Within PBEsol, CoMo3 (No. 223) is found to have an elastic constant C44 of 92.12 GPa, a largest spin moment on one atom of 0.976 μB, a Poisson's ratio (Hill average) of 0.305, a longitudinal speed of sound in a polycrystal of 6.495 km/s, a transverse speed of sound in a polycrystal of 3.438 km/s and an elastic Debye temperature of 473.4 K.

BaCa3Te4 (P4/mmm) was studied in SevenNet-l3i5+D3(BJ) (machine-learned potential), where its elastic constant C44 equals 11.81 GPa, its Poisson's ratio (Hill average) equals 0.293, its longitudinal speed of sound in a polycrystal equals 3.604 km/s, its transverse speed of sound in a polycrystal equals 1.950 km/s and its elastic Debye temperature equals 198.8 K.